First-principles data

orthorhombic YInHf<sub>2</sub>O<sub>7</sub> (No. 74), lattice fixed to that of YInIr<sub>2</sub>O<sub>7</sub> by HISS → theoretical band gap 3.92 eV
tetragonal VAu<sub>5</sub>Ag<sub>2</sub> (No. 139) by r²SCAN+rVV10 → DOS within ~0.2 eV of E<sub>F</sub> 0.492 states/eV per atom, degree of spin polarisation around E<sub>F</sub> 38.15 %, maximum local spin moment 2.514 Bohr magnetons, element-resolved orbital moment for the most magnetic element 0.039 Bohr magnetons
orthorhombic Zn<sub>5</sub>CdSiO<sub>8</sub> (No. 71) by HSE06 → strong-absorption onset (α = 10 μm⁻¹) 4.763 eV, reflectance (589 nm) 9.762 %, index of refraction n for 589 nm light 1.909, extinction coefficient k at 589 nm 0.000, index of refraction n for 193 nm light 2.204, extinction coefficient k at 193 nm 0.448
tetragonal Fe<sub>5</sub>Co<sub>3</sub> (No. 139) by EAM (force field) → elastic stiffness coefficient c<sub>44</sub> 126.2 GPa, ν<sub>VRH</sub> 0.327, longitudinal wave velocity of the polycrystalline aggregate 5.813 km s⁻¹, aggregate shear-wave velocity V<sub>S</sub> 2.948 km s⁻¹, elastic Debye temperature θ<sub>D</sub> 436.4 K